Computed values

We ran PBEsol ΔSCF on r2SCAN+rVV10 geometries on a C atom (in C7H12HfNO2; bonded to 3 H and N; one of 2 alike) of the adsorbed product of the step O-Hf(C5H5)(NMe2)2* + H2O2 → O-Hf(C5H5)(NMe2)(OOH)* + HNMe2 (earlier: HfCp(NMe2)3 binds at O-H and loses NMe2 as HNMe2) on α-cristobalite SiO2(101) with 4.9 single silanols per nm² (coverage 0.61 per nm²) (remark: its lab check passed, but had no case like this; the product may have lower forms) and found that its core-level C 1s binding energy (from the vacuum level of the adsorbate-free surface, calibrated to one measured line) is 290.73 eV.

When the wet-etch step in which aqueous OH⁻ cleaves SiCl3-Cl at the Si-Cl bond (1 M etchant, 3 more waters treated explicitly, associative channel) is calculated with LC-ωPBE-D3(BJ)/SMD//B3LYP-D4 (remark: this method missed its lab check; the change with temperature is unreliable), the log10 of the Eyring rate per bond in s⁻¹ (80 °C, 1 mol/L of etchant) is 3.1.

When the surface reaction cyclo[CCHCH(O)CHCHCH](ads) → cyclo[CCH(O)CHCCHCH](ads) + H(ads) on W(110) is calculated with harmonic transition-state theory on RPBE//rev-vdW-DF2, the log10 of the forward rate constant in s⁻¹ (200 °C) is 2.2, the log10 of the forward rate constant in s⁻¹ (300 °C) is 4.1, the log10 of the forward rate constant in s⁻¹ (400 °C) is 5.5 and the log10 of the backward rate constant in s⁻¹ (300 °C, per site at unit coverages) is 4.8.

When tetragonal-phase ZrO2 (P42/nmc) with substitutional nitrogen on 3.12% of the anion sublattice and 1.56% of oxygen sites left empty as compensating vacancies (in-plane lattice fixed to that of the (111)-oriented polar phase under -2% biaxial strain, own lowest-energy orientation, Zr32O61N2 supercell) is calculated with GGA-PBEsol (remark: the same calculation in r2SCAN+rVV10 missed its lab check; the tetragonal cell is distorted, and is tetragonal only on average), the mean static permittivity (at fixed strain) is 46.2, the static permittivity normal to the film (at fixed strain, with its fourfold axis at about 55° to the film's normal) is 62.7, the lowest principal static permittivity (at fixed strain) is 21.2, the middle principal static permittivity (at fixed strain) is 38.1 and the highest principal static permittivity (at fixed strain) is 79.2.

We ran DFT-LDA on thulium-doped ZrO2, monoclinic P21/c polymorph, 12.5% cation-site substitution, 3.12% of O sites vacant as compensation (fully relaxed, single Zr28Tm4O62 SQS) and found that its mean static permittivity (at fixed strain) is 18.3, its lowest principal static permittivity (at fixed strain) is 16.0, its middle principal static permittivity (at fixed strain) is 18.6 and its highest principal static permittivity (at fixed strain) is 20.3.

We ran HSE06 on r2SCAN geometries on a Ga atom (bonded to 4 O; 3.12 Å from the defect) at an O vacancy (charge 0; the missing O was bonded to 1 In and 2 Zn; nearest metals In at 2.0 Å, Zn at 2.2 Å, Zn at 2.6 Å, Ga at 3.1 Å and Ga at 3.3 Å) in low-density a-InGaZnO4 model with ρ = 4.75 g·cm⁻³ (remark: such values missed their lab check; a learned potential made the glass; includes a lasting rearrangement of the glass) and found that its quadrupole coupling C_Q of ⁷¹Ga is 21.1 MHz.

We ran HISS on a vacancy of O in monoclinic HfO2 (P21/c) (on the O site with 4 Hf neighbours at a mean 2.20 Å, net spin 1 μB at charge -1 and 2 μB at charge -2) (remark: the spin is unsure; such values missed their lab check) and found that its vertical photoionization energy (electron release from charge -2) is 0.95 eV.

When the formation of [Zn(CH3O3S)(H2O)5]⁺ from [Zn(H2O)6]²⁺ and CH3O3S⁻ with release of H2O in aqueous solution (ligand, in any protonation state: methanesulfonate) is calculated with ωB97M-V/SMD//B3LYP-D4 with 12 explicit outer waters (remark: this method missed its lab check; the method's mean absolute error on like measurements is 1.8 log units), the log10 of the binding constant at 25 °C is 1.2 and the standard Gibbs energy of reaction at 25 °C is -7.1 kJ/mol.

When a complex of Al substituting for Ga and a Ga interstitial (Al_Ga–Ga_i) in β-gallium(III) oxide (C2/m) (charge +1, at a 4-fold site of Ga, Cs symmetry, local vibrational mode: the only one) is calculated with PBEsol at r2SCAN's lattice (remark: its lab check passed, but had no case like this; the structure may be metastable in r2SCAN), the harmonic wavenumber is 874 cm-1.

When SiH2I2 adsorbed on bare Si0.5Ge0.5(100), with buckled dimers (p(2×2)) (coverage 0.82 per nm², intact) is calculated with rev-vdW-DF2//r2SCAN+rVV10 (remark: the same calculation in r2SCAN+rVV10 missed its lab check; one random arrangement of the alloy; at best metastable, as a reacted form is lower in r2SCAN+rVV10), the adsorption energy (negative if bound) is -0.72 eV.

We ran r2SCAN meta-GGA on a Ga atom (bonded to 5 O; to 4 O without the defect; 2.62 Å from the defect) at interstitial H (charge -1; as a hydroxyl; nearest metals Zn at 2.6 Å, Ga at 2.6 Å, In at 2.8 Å, Ga at 2.9 Å and Zn at 3.3 Å) in amorphous indium gallium zinc oxide with an atomic ratio of In:Ga:Zn = 3:2:1 (remark: such values missed their lab check; a learned potential made the glass; metals trap two of the electrons, and in HSE06 such forms are almost never as stable as charge +1; includes a lasting rearrangement of the glass) and found that its quadrupole coupling C_Q of ⁷¹Ga is 9.9 MHz and its field-gradient asymmetry η is 0.55.

We ran RPBE//r2SCAN+rVV10 on a neutral Sn atom on Si's site in clean Si(001)-(2×1) under +1.5% biaxial strain (A = 2.44 nm² per surface cell) (remark: r2SCAN+rVV10 missed its lab check) and found that its segregation energy from the ninth atomic layer to the top atomic layer (negative if favourable) is -1.02 eV, its segregation energy from the ninth atomic layer to the second atomic layer (negative if favourable) is -0.32 eV, its segregation energy from the ninth atomic layer to the third atomic layer (between the dimer rows) (negative if favourable) is -0.35 eV, its segregation energy from the ninth atomic layer to the fourth atomic layer (between the dimer rows) (negative if favourable) is -0.24 eV, its segregation energy from the ninth atomic layer to the fourth atomic layer (under a dimer row) (negative if favourable) is 0.11 eV and its segregation energy from the ninth atomic layer to the sixth atomic layer (negative if favourable) is -0.01 eV.

When an O atom (bonded to 1 In and 3 Zn; 3.69 Å from the defect) at interstitial H (charge -1; as H on metal; nearest metals Zn at 1.7 Å, In at 1.8 Å, Zn at 2.5 Å, In at 2.8 Å and Zn at 3.3 Å) in non-crystalline In-Zn oxide of metal composition In:Zn = 1:1 is calculated with HSE06 on r2SCAN geometries (remark: such values missed their lab check; a learned potential made the glass; usually not the lowest form at this charge), the quadrupole coupling C_Q of ¹⁷O is 2.13 MHz.

When vacancy-mediated Si diffusion in cubic titanium monocarbide (TiC) (Fm-3m) (substitutional on the C site, paired with V_C) is calculated with r2SCAN meta-GGA (remark: not checked against measurements; activation energies built on it missed their lab check), the migration barrier (in all three dimensions) is 2.20 eV and the top of the highest hop in which the guest moves (above the lowest guest-vacancy pair) is 1.51 eV.

We ran r2SCAN+rVV10 on a bilayer of α-In2Se3 (fourfold side down) on α-In2Se3 (fourfold side up) midway between AcBbA BcCaB and AcBbA CaAbC stacking (at +2% biaxial strain, sites lettered from the bottom, anions in capitals) (remark: not checked against measurements; a layer's own planes slip at some shifts, so it may keep its form only by symmetry) and found that its energy relative to AcBbA BcCaB stacking is 23.16 meV per unit cell and its interlayer spacing between the facing atomic planes is 3.244 Å.

We ran PBE0-D3(BJ) on the gas-phase reaction Rh(C5Me5)(CO)2 + NH3 → Rh(NH2)(CO)2 + C5Me5H (remark: not checked against measurements; the saddle lies below the separated products; the barrier from the reactants' complex may be much higher) and found that its activation enthalpy at 298 K (one step, from separated reactants) is 135.2 kJ/mol and its activation entropy at 298 K and 1 bar (one step, from separated reactants) is -157 J/(mol K).